Calculated properties

r2SCAN predicts that the (100) surface of CuZrP₂ in P4/nmm (slab thickness = 5.3 Å) has an average nearest-neighbor distance of 2.442 angstrom, a slab thickness between the outermost nuclei of 3.749 angstrom and a min. internuclear distance of 2.273 angstrom. PBEsol gives a thin (100)-oriented layer of YMn₂GeSi (≈8-Å-thick layer) a work function Φ of 4.25 eV. HISS+SOC gives Sr₂PdO₄ in Pbam an electron effective mass m* of 1.39 m₀. LDA gives TiAlN in I-4m2 (remark: doubtful: it includes the strain energy of another functional's geometry) an enthalpy of formation of -1.17 eV atom⁻¹. PBEsol gives a (001) film of Zr3Se4 (about 12 Å thick, with Te for the outermost Se) an average nearest-neighbor distance of 2.646 angstrom, a vertical distance between the top and bottom atoms of 11.49 angstrom and a d_NN between a substituted site and the rest of the film of 2.735 angstrom. r2SCAN+D3(BJ) gives a two-dimensional (2D) nanosheet of Sn₂PtS₅Se in Cm (2-layer slab) a calculated smallest direct gap of 1.658 eV. SOGGA gives Co substituting for Ge in Cu2ZnGeTe4 in I-42m (1 in 4) (remark: doubtful) a substitutional energy of 0.83 eV. r2SCAN predicts that a substitutional tin impurity at the gallium site (9-fold site) in Hf₃Co₂Ga₄ in P-6 (x_Sn = 25%) has a length of lattice vector a of 6.742 angstrom, a cell parameter along the c axis of 3.807 angstrom, an average of the 9 shortest interatomic distances from the doping site of 2.870 angstrom and a ΔV/V (per-atom volumes) of 6.417 %. r2SCAN gives the (311) surface of fcc Ir in Fm-3m (slab thickness = 3.5 Å) a work function Φ of 5.22 eV. In experiments on Ir (fcc (A1), Fm-3m), the work function is 5.4 eV. r2SCAN gives LaVO₄ in P2₁/c an enthalpy of formation of -3.28 eV atom⁻¹. MS-PBEl predicts that Cu substituting for Ni (site 3 of 4) in PdNi7 in R-3m (14.3% Cu) has a DOS near E_F (about ±0.4 eV) of 0.906 states/eV per atom, a spin polarization near E_F of -63.27 %, a net μ_spin per cell of 4.637 μ_B and a largest atomic spin magnetic moment of 0.894 μ_B. rVV10 gives Co3NiSe8 in C2/m a DOS near E_F (about ±0.4 eV) of 0.680 states/eV per atom.